Simulation summary

When K2MnI6 (P21/c) is calculated with PBE, the cell volume per atom is 41 Å³/atom.

We ran r²SCAN+rVV10 on Tl2CdCl4 (P4/mmm) and found that its formation energy from the elements is -1.2 eV/atom.

When Li6TbCd (P4/nmm) is calculated with r2SCAN, the theoretical density is 2.95 g/cm³, the decomposition energy (negative if stable) is 21 meV/atom and the N(EF) is 0.50 per eV per atom.

When CsAtF6 (R-3) is calculated with r²SCAN+rVV10, the cell volume per atom is 18 Å³/atom.

We ran r2SCAN on ZnGa2SnAs4 (I-4) and found that its cell volume per atom is 24 Å³/atom.

We ran r2SCAN on Sr2MnTiO6 (Fm-3m) and found that its net magnetization is 0.0 Bohr magnetons per atom.

We ran r2SCAN on Ba2YGaTe5 (Ima2) and found that its theoretical density is 5.02 g/cm³, its decomposition energy (negative if stable) is 79 meV/atom and its cohesive energy is 3.97 eV/atom.

We ran HSE06 on Cs4BiCl (I41/amd) and found that its calculated Eg (direct) is 0.78 eV.

We ran r2SCAN on gamma-manganese(III) oxide hydroxide and found that its calculated Eg (direct) is 1.58 eV.

When LiCu2AuF8 (P-1) is calculated with r2SCAN, the cell volume per atom is 12 Å³/atom.

When Mn2F5 (C222_1) is calculated with r²SCAN+U, the calculated band-gap energy is 0.9 eV.

When CaIr2In9 (P6/mmm) is calculated with r2SCAN, the theoretical density is 8.38 g/cm³, the cohesive energy is 3.45 eV/atom and the N(EF) is 0.29 per eV per atom.